DFT results

| compound | symmetry | case | observed | theory | remark | result |
|---|---|---|---|---|---|---|
| (11-20)-oriented CaMg2PBi surface | #156 | 8.9 Å thin film | - | r²SCAN | - | calculated E_g (direct) 1.279 eV |
| Cs2AgGaCl6 | #225 | - | - | vdW-DF3-opt2 | - | calculated E_g (direct) 0.984 eV |
| CoI3 | #12 | isolated sheet, layer number N = 1 | - | HSE | - | calculated E_g (direct) 1.900 eV; hole effective mass m_h* harmonically averaged over directions 0.400 m_0 |
| (11-20)-oriented BaSrZn2SiSn surface | #156 | 4.4 Å thin film | - | GGA-PBEsol | - | calculated E_g (direct) 0.494 eV |
| (010)-oriented Cs2CaCd2S4 surface | #12 | 8.4 Å thin film | - | MS1 | - | calculated E_g (direct) 2.047 eV |
| (100)-oriented RbCl3 surface | #2 | 16.5 Å thin film | - | GGA-PBEsol | - | calculated E_g (direct) 2.288 eV |
| Ag2PdF4 | - | (010) surface slab, slab thickness of about 9 Å, indexed in the ordered cell, F atoms nearest the surface replaced with Br | - | BLYP | - | calculated E_g (direct) 1.136 eV |
| CdO | I4/mcm | (110) surface, 10.8 Å film | bulk CdO (Fm-3m): smallest direct gap = 2.2 eV | OFR2 | doubtful: the gap is so narrow that the bands may be crossed or inverted | calculated E_g (direct) 0.859 eV |
| (110)-oriented NaPSe3 surface | #12 | 12.0 Å thin film | - | HSE | - | calculated E_g (direct) 2.365 eV |
| (010)-oriented K2AgAuS2 surface | #12 | 6.3 Å thin film | - | HSE | - | calculated E_g (direct) 3.060 eV |
| Y2CF2 | - | (11-20) surface slab, with a thickness of about 7 Å, orientation given in the ordered crystal's own axes | - | r²SCAN | - | calculated E_g (direct) 1.531 eV |
| LiBeN | #14 | - | - | HSE | - | calculated E_g (direct) 4.185 eV |